crystal, system, theory, remark, O K-edge absorption threshold (taken at a cross-section of 0.25 Mb) [eV], absorption-weighted mean photon energy ⟨E⟩ at the O K edge from 528 to 548 eV [eV], O K-edge XANES peak energy (peak 1 of 2) [eV], O K-edge NEXAFS peak energy (2nd peak out of 2) [eV]
InGaZnO4 in the amorphous state, "O atom (neighbours Ga at 1.87 Å (which has 4 O), Zn at 2.09 Å (3 O), In at 2.09 Å (6 O); 3.26 Å from the defect) at an O vacancy (charge 0; the missing O was bonded to 2 Ga and 1 Zn; nearest metals Ga at 2.3 Å, Zn at 2.7 Å, Ga at 3.1 Å, Ga at 3.2 Å and Zn at 3.5 Å), convolved with a 1 eV broadening function, energies calibrated on the observed peak of ZnO", r2SCAN with a full core hole, such values missed their lab check; a learned potential made the glass; includes a lasting rearrangement of the glass, 531.62, 538.29, 533.8, 538.8